Simulation summary

the Ta(SH)2⁻ + SH channel of dissociative attachment to Ta(SH)3 in the gas phase was studied in B2GP-PLYP-D3(BJ)//ωB97X-D3(BJ) (remark: not checked against measurements; a ground state's spin is unsure; the neutral has a lower form), where its reaction threshold energy from thermochemistry at 0 K equals 2.69 eV.
A Mo atom (in Cl2HMoO2; bonded to 2 O, H and 2 Cl, and to Si of the surface) of reacted MoO2Cl2 (split into Cl2MoO (on H and Si) and O (on Si)) on fully H-covered Si(111) (one terminal H per top Si) (θ = 0.87 nm⁻²) was studied in PBEsol ΔSCF on r2SCAN+rVV10 geometries (remark: not checked against measurements; other products may be lower; less sure, as electrons probably drifted into a level that the hole pulls down; less sure for a transition metal in a compound), where its Mo 3d5/2 XPS chemical shift vs. Mo bonded to 2 O and 2 Cl in MoO2Cl2 vapor equals -4.69 eV.
Within TASK on r2SCAN geometries, antimony-doped silicon (Fd-3m) with a substitutional dopant concentration of 9.2×10²⁰ cm⁻³ (1.85 at.%) (periodic dopants in the neutral charge state, lattice vectors of the r2SCAN-relaxed undoped host, spin-orbit effects omitted) (remark: not checked against measurements) is found to have an electron–dopant scattering potential (rms matrix element × cell volume) for states 1.09 Å⁻¹ apart and 0.14 eV from the band edge of 29 eV Å³.
Within ωB97M-V/SMD//B3LYP-D4, hydrolytic cleavage of the silicon–carbon bond in SiF3-CH2SiH3 (a molecular model for SiC or SiCO) by H3O⁺ in aqueous acid (extra explicit waters: 3, etchant: 1 M, mechanism: associative) (remark: this method missed its lab check; in ωB97M-V/SMD it lies below a neighboring minimum, so is no barrier from that side; the vibrations don't confirm a saddle; probably too high, as the hydronium must stay beside the bond) is found to have a G(TS1) − G(separated reactants) for Si–O formation at 25 °C of 61.4 kJ mol⁻¹.